[r2SCAN ΔSCF on r2SCAN+rVV10 geometries] bare Mo(110), surface Mo atom (bonded to 10 Mo, and to W and Cl of the adsorbate; level with the adsorbate-free surface's top heavy atom) beside reacted WCl6 (split into Cl2W (on Mo) and 4 × Cl (on Mo)), coverage 0.89 per nm² (remark: its lab check passed, but had no case like this; other products may be lower): Mo 3d5/2 binding energy (referenced to the Fermi level, calibrated to one measured line) = 227.72 eV, Mo 3d5/2 core-level shift with respect to the substrate line = -0.17 eV, initial-state contribution to the substrate-referenced molybdenum 3d5/2 binding-energy shift = -0.18 eV, final-state term of ΔEB(Mo 3d5/2) relative to the substrate peak = 0.01 eV